{"formula": "a-InGaZnO4", "case": "Zn atom (bonded to 4 O; 3.81 Å from the defect) at an O vacancy holding one H (charge +1; as H on metal; the missing O was bonded to 1 In and 3 Ga; nearest metals Ga at 2.0 Å, Ga at 2.3 Å, Ga at 2.4 Å, In at 2.5 Å and Ga at 3.7 Å)", "xc": "HSE06 on r2SCAN geometries", "remark": "such values missed their lab check; a learned potential made the glass", "quadrupole coupling C_Q of ⁶⁷Zn [MHz]": -22.8}